Computed values

According to r2SCAN+U, the magnesium scandium molybdenum oxide MgSc2MoO6 (space group P1) has an elastic constant C24 of -3.1 GPa, an elastic constant C25 of 5.1 GPa, an elastic constant C26 of -0.3 GPa, an elastic constant C34 of 0.5 GPa, an elastic constant C35 of -3.1 GPa and an elastic constant C36 of 0.0 GPa.